Simulation summary

Cs$_{2}$O (space group R$\bar{3}$m, #166), -3% biaxial strain parallel to (0001); PET-OMat-S (machine-learned potential); energy relative to the unstrained cell 5.366 meV/atom; mean in-plane stress, positive in tension -0.765 GPa
CdSnO$_{3}$ (space group C2/m, #12), +0.8% biaxial strain parallel to (100); MACE-MPA-0 (machine-learned potential); energy relative to the unstrained cell 0.716 meV/atom; mean in-plane stress, positive in tension 0.996 GPa
ordered PbS$_{0.5}$Se$_{0.5}$ (space group P4/nmm, #129), +1.5% biaxial strain parallel to (001); PBEsol; energy relative to the unstrained cell 5.455 meV/atom; mean in-plane stress, positive in tension 2.114 GPa
Bi$_{2}$Sb$_{2}$Se$_{3}$Te$_{3}$ (space group Cm, #8), strained +3.38% in shear between [001] and [010]; PBE+D3(BJ); energy relative to the unstrained cell 3.039 meV/atom; shear stress 0.947 GPa
K$_{2}$PtC$_{2}$ (space group P$\bar{3}$m1, #164), +2% biaxial strain parallel to (0001); PBEsol; energy relative to the unstrained cell 2.948 meV/atom; mean in-plane stress, positive in tension 1.047 GPa
tetragonal NaNbO$_{3}$ (space group P4/mbm, #127), +2% biaxial strain parallel to (110); CHGNet 0.3.0 (machine-learned potential); energy relative to the unstrained cell 11.34 meV/atom; mean in-plane stress, positive in tension 7.151 GPa
ordered Ga$_{0.25}$Al$_{0.75}$As (space group Cm, #8), strained +3% in shear between [001] and [010]; PET-MAD-S 1.6 (machine-learned potential); energy relative to the unstrained cell 2.450 meV/atom; shear stress 1.186 GPa
MoSeTe, freestanding sheet, under an in-plane biaxial strain of +0.5%; PET-MAD-S 1.6 (machine-learned potential); energy relative to the unstrained cell 0.607 meV/atom; mean in-plane stress, positive in tension 0.557 N/m